Crystal & Symmetry & System & Functional & Remark & Result \\
\hline
α-cristobalite SiO2(101) with 4.9 single silanols per nm² & - & reaction O-Ta(NtBu)(NMe2)2* + NH3 → O-Ta(NtBu)(NH2)(NMe2)* + HNMe2 (co-reactant's ligand exchange; following O-H* + Ta(NtBu)(NMe2)3 → O-Ta(NtBu)(NMe2)2* + HNMe2; the grafted Ta is bonded to one O of the surface), 1.63 nm² cell & HSE06-D3(BJ)//r²SCAN+rVV10 & - & energy of the slab's lowest unoccupied state relative to the vacuum level after reaction and removal of any gas-phase product -0.91 eV \\
zinc-blende ZnS & F-43m & interstitial Cu, with the pure elements as reservoirs & HSE06 & a lower state may be missing; not checked against measurements & defect formation energy E^f for a mid-gap Fermi level 1.30 eV; favored charge state for the Fermi level at the gap center 1 e; defect formation energy at the valence band maximum (q = +1) -0.39 eV \\
Fe monomer on W(211) & - & - & transition-state theory on RPBE with PBEsol's prefactor & the same calculation in r2SCAN+rVV10 missed its lab check on barriers; the prefactor is assumed, and may be tenfold off & kex per path, adatom ↔ surface atom (T = 25 °C) 1.3e-19 s⁻¹; kex per path, adatom ↔ surface atom (T = 100 °C) 2.6e-13 s⁻¹; kex per path, adatom ↔ surface atom (T = 250 °C) 4e-06 s⁻¹; kex per path, adatom ↔ surface atom (T = 400 °C) 0.039 s⁻¹ \\
O-site N dopant in amorphous InGaZnO (In/Ga/Zn = 2/2/1) & - & O site, first coordination shell in the undefected structure: 2 Ga (1.85, 1.86 Å) + 1 In (2.25 Å) & r2SCAN & a learned potential made the glass; not checked against measurements, and a related check on crystals missed; one site in one model; includes a lasting rearrangement of the glass & (+1/-1) defect level above the top of the valence band 0.96 eV \\
gas-phase reaction AlH(CH3)2 + HN(CH3)2 → AlH(N(CH3)2)(CH3) + CH4 & - & - & ωB97M-V//ωB97X-D3(BJ) & - & Eckart-barrier tunneling enhancement factor at the highest saddle point at 100 °C 2.8; Eckart-barrier tunneling enhancement factor at the highest saddle point at 200 °C 2; Eckart-barrier tunneling enhancement factor at the highest saddle point at 300 °C 1.6; Eckart-barrier tunneling enhancement factor at the highest saddle point at 400 °C 1.4 \\
uncovered (100) face of Si0.5Ge0.5, reconstructed into asymmetric dimers with primitive (2×2) periodicity & - & C atom (bonded to 3 H and N; one of 2 alike) of intact adsorbed HNMe2, coverage = 0.82/nm2 & r²SCAN ΔSCF on r²SCAN+rVV10 geometries & not checked against measurements; one random arrangement of the alloy & core-level C 1s binding-energy shift relative to C bonded to 3 H and N in gaseous HNMe2 -0.05 eV; initial-state part of the C 1s shift (relative to C bonded to 3 H and N in gaseous HNMe2) 2.08 eV; final-state (screening) part of the C 1s shift (relative to C bonded to 3 H and N in gaseous HNMe2) -2.13 eV \\
amorphous indium gallium zinc oxide with an atomic ratio of In:Ga:Zn = 5:1:6 & - & In atom (bonded to 5 O; 3.73 Å from the defect) at an O vacancy holding two H (charge +2; as one H on metal and a hydroxyl; the missing O was bonded to 4 Zn; nearest metals Zn at 1.9 Å, Zn at 1.9 Å, Zn at 2.0 Å, Zn at 2.0 Å and Ga at 3.6 Å) & r2SCAN & not checked against measurements; a learned potential made the glass; without the cell's charged background, about 0.2 eV higher per unit of positive charge; with the core hole its sign may differ & initial-state In 1s binding energy relative to the average for indium in the defect-free film 0.12 eV; initial-state In 1s core-level binding energy shift relative to the same atom in the defect-free structure 0.02 eV \\
amorphous indium gallium zinc oxide with an atomic ratio of In:Ga:Zn = 10:1:1 & - & O atom (bonded to 2 In and 1 Zn; to 3 In and 1 Zn without the defect; 3.31 Å from the defect) at an O vacancy (charge +2; the missing O was bonded to 2 In and 1 Zn; nearest metals In at 2.4 Å, Zn at 2.5 Å, In at 2.6 Å, In at 3.3 Å and In at 3.6 Å) & r2SCAN & not checked against measurements; a learned potential made the glass; the structure isn't a minimum in HSE06; includes a lasting rearrangement of the glass; without the cell's charged background, about 0.2 eV higher per unit of positive charge; with the core hole its sign may differ & initial-state O 1s binding energy relative to the average for oxygen in the defect-free film -0.04 eV; initial-state O 1s core-level binding energy shift relative to the same atom in the defect-free structure -0.50 eV \\
HfO2(-111) (monoclinic, hydroxylated, 2.3 terminal OH nm⁻² + 2.3 bridging OH nm⁻²) & - & surface Hf atom (bonded to 6 O, and to N of the adsorbate; 1.8 Å below the adsorbate-free surface's top heavy atom; one of 2 alike) beside the adsorbed product of the step O-Hf(NMe2)3* + O → O-Hf(NMe2)2(NMeCH2)* + OH (earlier: Hf(NMe2)4 binds at O-H and loses NMe2 as HNMe2), coverage = 0.76/nm2 & r²SCAN ΔSCF on r²SCAN+rVV10 geometries & its lab check passed, but had no case like this; its calibration, in a metal, may not carry over; the product may have lower forms; less sure for a transition metal in a compound & BE(Hf 4f7/2) relative to E_vac of the surface prior to adsorption (single-line experimental calibration) 21.25 eV \\
amorphous In-Ga-Zn oxide (In:Ga:Zn = 2:1:3) & - & O atom (bonded to 1 In and 3 Zn; 3.15 Å from the defect) at an O vacancy holding one H (charge -1; as H on metal; the missing O was bonded to 2 In and 2 Zn; nearest metals Zn at 1.8 Å, Zn at 1.9 Å, In at 2.4 Å, In at 3.1 Å and Zn at 3.5 Å) & r2SCAN & not checked against measurements; a learned potential made the glass; the structure isn't a minimum in HSE06; it may ionize in a larger cell; metals trap two of the electrons, and in HSE06 such forms are almost never as stable as charge +1; without the cell's charged background, about 0.2 eV higher per unit of positive charge; with the core hole its sign may differ & initial-state O 1s binding energy relative to the average for oxygen in the defect-free film -0.35 eV; initial-state O 1s core-level binding energy shift relative to the same atom in the defect-free structure 0.06 eV \\
reaction Ru(Me-amd)2(CO)2* → Ru(Me-amd)(CO)2* + Me-amd* on Ru(0001) precovered with 10.1 H per nm² & - & 1.59 nm² cell, Me-amd: N,N'-dimethylacetamidinate & RPBE//rev-vdW-DF2 & the search may have missed a lower arrangement of the layer & transition-state energy relative to the gas-phase reactant 0.58 eV \\
aluminium nitride & - & Ge_{Al}-Be_{Al} associate, ground-state configuration in each charge state & DD-r²SCAN & not checked against measurements & relaxation volume in charge state 0 -4.0 Å^3; biaxial strain coefficient of the formation energy, (001) plane, tensile strain positive, charge state q = 0 89 meV/%; minimum ∂E_form/∂ε over orientations, uniaxial tension along [100] with lateral relaxation, charge state 0 30 meV/%; strain derivative of the defect formation energy for uniaxial stress along [100] (tensile strain positive), charge state 0, maximum over defect orientations 35 meV/% \\
rhombohedral perovskite lanthanum aluminium oxide & - & Vac_{La}-Si_{Al} associate, charge -2, atom: Si with 6 O at 1.79 to 1.85 Å, part of the defect & r²SCAN ΔSCF & such values missed their lab check; the frozen core may make Si's shifts 10 to 20% too large & Si 2p BE shift referenced to the silicon-on-aluminum defect with charge +1 -0.30 eV; initial-state term of ΔEB(Si 2p) (reference: Si on the Al site, defect charge +1) -0.31 eV; final-state screening term in ΔEB(Si 2p) relative to Si_Al(q = +1) 0.01 eV \\
polar orthorhombic Hf0.5Zr0.5O2 (space group Pca2₁) & - & (011) film with εxx = εyy = -3% in the film plane, one Hf16Zr16O64 SQS supercell, homogeneous reversal via space group Pbcm, O atoms traversing the cation planes & PBEsol & the same calculation in r2SCAN+rVV10 missed its lab check; real films switch at far lower fields & intrinsic coercive field from the maximum slope of the switching path, forward 17.3 MV/cm; intrinsic coercive field for backward switching, from the steepest slope of the energy path 19.2 MV/cm \\
elemental silicon & Fd-3m & interstitial Cr at a vacancy Frank partial dislocation, Burgers vector 1/3⟨111⟩, line along ⟨110⟩, fault plane (111), core structure: 5/7 ring, with every atom fourfold, one defect per 15.4 Å of line & HSE06 on r²SCAN geometries & the same calculation in r2SCAN missed its lab check & binding energy to the dislocation in charge state +1 (positive = attractive) 0.49 eV \\
atomic hydrogen adsorbed on the Ir(111) surface at a cyclopentadienyl precoverage of 2.5 nm⁻² & - & simulation cell of 1.61 nm² in the surface plane & RPBE//rev-vdW-DF2 & the same calculation in rev-vdW-DF2 missed its lab check on clean surfaces; the clean surface's cell may differ in width & E_ads − E_ads(clean surface), positive if weaker 0.08 eV \\